GaNiRuSc (F-43m), keeping the ScRuNiAl lattice
functional: DFT (PBEsol)
N(E) within ~0.2 eV of EF: 0.273 states/eV per atom
average electron speed at the Fermi level: 3.818 10⁵ m/s
maximum local spin moment: 0.000 Bohr magnetons

Sn2SSe2Te (P3m1)
functional: rVV10
N(E) within ~0.2 eV of EF: 0.302 states/eV per atom